Task: estimate the r2SCAN+rVV10 result for BaB2O4 (C2/c).
Answer: ΔH_f -2.91 eV per atom

Q: What does DFT (r2SCAN) give for Cr2AlAsO8 (Imm2)?
A: The ΔH_f is -2.16 eV per atom.

Task: estimate the DFT (r2SCAN) result for ThCs2I3Cl3 (P21).
Answer: calculated density 4.03 g/cm3 and atomisation energy per atom 3.73 eV per atom

Q: What does r2SCAN+rVV10 give for NbBiO4 (I41/a)?
A: The calculated density is 7.66 g/cm3, the energy above the convex hull of competing phases is 19 meV/atom and the atomisation energy per atom is 5.79 eV per atom.
In the lab, NbBiO4 (phase not stated) shows a density of 7.297 g/cm³ (from XRD lattice parameters).